{"compound": "rhombohedral Sb", "space_group": "R-3m", "system": "-2.25% biaxial strain in the (10-10) plane", "method": "DFT-PBEsol", "elastic strain energy [meV atom⁻¹]": 6.542, "average in-plane stress (tensile positive) [GPa]": -1.668}